Q: What does r2SCAN+rVV10 give for a neutral F vacancy (V(F)) in CuF6LiSr (space group #149) (27-atom cell) (remark: doubtful)?
A: The computed widest gap near the Fermi level is 2.786 eV.

Q: What does r2SCAN give for the (100) surface of Fe5Pt5Pd2 (space group C2/m) (6.0 Å film) (remark: doubtful: it includes the strain energy of another functional's geometry)?
A: The surface energy is 2.13 J/m².

Task: estimate the vdW-DF3-opt2 result for Ge3Sn2Te5 (space group #8) (remark: doubtful: it includes the strain energy of another functional's geometry).
Answer: energy of formation -0.18 eV per atom

Task: estimate the r2SCAN result for a (110)-oriented surface of AgAuCuPd (space group #99) (6.1 Å film) (remark: doubtful).
Answer: density of states within about 0.2 eV of the Fermi level 0.291 states/eV per atom

Q: What does HISS give for a (11-20)-oriented surface of Al3GaN2P2 (space group #156) (7.0 Å film)?
A: The computed band gap is 2.79 eV.

Task: estimate the r2SCAN result for Ag substituting for Cu in Rh3Cu (space group I4/mmm) (25% Ag).
Answer: density of states within about 0.4 eV of the Fermi level 1.437 states/eV per atom

Task: estimate the PBEsol result for the (110) surface of Heusler Co2MnGa (space group Fm-3m) (6.0 Å film).
Answer: mean distance to the nearest neighbour 2.395 Å, distance between the film's outermost nuclei 4.296 Å and shortest distance between two atoms 2.343 Å

Q: What does WC give for neutral Sb on the In site (Sb(In)) (site 1 of 3) in Au4Bi2In3Sb3 (space group #8) (36-atom cell)?
A: The density of states within about 0.4 eV of the Fermi level is 0.386 states/eV per atom.

Q: What does AM05 give for AlPd2Pt13 (space group #123) (far pair)?
A: The density of states within about 0.4 eV of the Fermi level is 1.287 states/eV per atom.

Task: estimate the optPBE-vdW result for Nb7Ti (space group #139).
Answer: density of states within about 0.4 eV of the Fermi level 1.536 states/eV per atom

Task: estimate the PBEsol result for a neutral Mg vacancy (V(Mg)) in BiIn5Mg2 (space group #55) (32-atom cell, from the pure elements).
Answer: defect formation energy 0.40 eV

Q: What does r2SCAN give for neutral Sr on the K site (Sr(K)) in K2S4SrZn2 (space group #12) (27-atom cell, from the pure elements)?
A: The defect formation energy is 0.45 eV.

Task: estimate the r2SCAN result for FeOSe (space group #14).
Answer: computed smallest direct gap 1.043 eV

Q: What does rVV10 give for ScGeSe3 (space group Cmc21) (remark: without LO-TO splitting)?
A: The top optical phonon is 257 cm⁻¹.

Task: estimate the HSE06+D3(BJ) result for CrITe2 (space group #12).
Answer: computed band gap 0.56 eV

Task: estimate the N12 result for neutral Pt on the Ge site (Pt(Ge)) (site 1 of 3) in Ge3Pt4SiTi4 (space group #8) (36-atom cell, from the pure elements) (remark: doubtful: it includes the strain energy of another functional's geometry).
Answer: defect formation energy 2.55 eV

Q: What does DD-r2SCANH give for a neutral Cu interstitial in Rb2CdNiF6 (space group Fm-3m) (30-atom cell) (remark: not the ground state; doubtful)?
A: The computed widest gap near the Fermi level is 3.179 eV.

Q: What does r2SCAN give for the (001) surface of Ru2CoAl2 (space group I4/mmm) (7.0 Å film) (remark: doubtful)?
A: The work function is 3.32 eV.

Task: estimate the rVV10 result for a Re atom occupying a Pt lattice site (Re(Pt)) in PtTe (space group #166) (1 in 14).
Answer: density of states within about 0.4 eV of the Fermi level 0.532 states/eV per atom

Task: estimate the LDA result for Sb substituting for S (next to 5 Cd and 1 Sn) in Cd3SnS4 (space group P4/mmm) (1 in 16).
Answer: density of states within about 0.4 eV of the Fermi level 0.156 states/eV per atom

Q: What does HSE06 give for neutral Sc on the Co site (Sc(Co)) in AgCo2Sc5 (space group #69) (32-atom cell, from the pure elements) (remark: doubtful: it includes the strain energy of another functional's geometry)?
A: The defect formation energy is 1.66 eV.

Q: What does MS2 give for a (001)-oriented surface of PbS2 (lead(IV) sulfide) (space group #58) (10.9 Å film)?
A: The electron affinity is 3.81 eV.

Q: What does MS1 give for a (110)-oriented surface of SiSn (space group #95) (8.5 Å film, hydrogen-capped)?
A: The ionization potential is 4.84 eV.

Task: estimate the BEEF-vdW result for Bi2CaCdN2Sr4 (space group #123).
Answer: energy of formation -0.77 eV per atom

Q: What does r2SCAN give for TiCu5In2 (space group P4/mmm)?
A: The density of states within about 0.4 eV of the Fermi level is 0.410 states/eV per atom.

Task: estimate the r2SCAN+D3(BJ)-ATM result for In3Al3GaP2As5 (space group Cm).
Answer: volume 24.1 Å³ per atom

Q: What does HSE06 give for a Ga atom occupying a Ge lattice site (Ga(Ge)) in CaGeTe2 (space group #6) (1 in 8)?
A: The computed widest gap near the Fermi level is 0.752 eV and the computed gap between filled and empty levels is 0.000 eV.

Task: estimate the SOGGA11 result for a Ga atom occupying a Co lattice site (Ga(Co)) in AlCo4Sc (space group #216) (1 in 16).
Answer: density of states within about 0.4 eV of the Fermi level 1.240 states/eV per atom, spin polarisation near the Fermi level -32.22 % and largest spin moment on one atom 0.792 μB

Q: What does vdW-DF3-opt2 give for a (110)-oriented surface of Bi3CuO6 (space group #10) (12.6 Å film)?
A: The electron affinity is 5.01 eV.

Task: estimate the PBEsol+SOC result for Au2HoSi2 (space group #139).
Answer: net moment 0.68 μB per atom

Task: estimate the LDA result for a Sn atom occupying a Sb lattice site (Sn(Sb)) (3-fold site) in BaSb3 (space group #12) (1 in 24) (remark: doubtful: it includes the strain energy of another functional's geometry).
Answer: substitution energy -0.10 eV

Q: What does HSE06 give for a neutral Rb vacancy (V(Rb)) in AsPbRb (space group #186) (24-atom cell, from the pure elements) (remark: doubtful: it includes the strain energy of another functional's geometry)?
A: The defect formation energy is 1.82 eV.